Simulation summary

1. (10-11)-oriented hexagonal YSc2 surface (P6/mmm): PET-MAD adsorption energy of intact CH4 from a machine-learned potential, with geometries optimized by the same potential -0.20 eV
2. Li3ThSnAs3 (R-3m): HSE06 calculated min. direct gap 0.76 eV
3. RbBa7Hf8N16 (Amm2): r2SCAN ΔH_f -1.48 eV atom⁻¹
4. monoclinic Sr4Bi6Se13 (P21/m): r²SCAN+rVV10 shear modulus 21 GPa, E 55 GPa